{"compound": "monoclinic Cl2MoPo", "space_group": "C2/m", "system": "bands: r2scan", "method": "constrained RPA (on r²SCAN's bands without spin)", "cRPA Hubbard U for the frontier d bands [eV]": 2.1, "J_H (cRPA, frontier d bands) [eV]": 0.28, "cRPA U/W ratio of the frontier d bands": 1.53, "ratio of the intersite electron-transfer energy cost to the hopping-induced orbital broadening": 2.17}
{"compound": "Cu(OH)Cl", "space_group": "P21/c", "method": "constrained RPA (on PBEsol's bands without spin)", "cRPA Hubbard U for the frontier d bands [eV]": 3.1, "J_H (cRPA, frontier d bands) [eV]": 0.38, "cRPA U/W ratio of the frontier d bands": 2.31, "ratio of the intersite electron-transfer energy cost to the hopping-induced orbital broadening": 2.40}